Simulation summary

OV⁰ in 3C-SiC with side C+C+C at (−1.5, −1.5, +1)% strain by VASP (PBE, k-mesh) => ZPL energy 0.9542 eV, S (Huang-Rhys factor) 0.600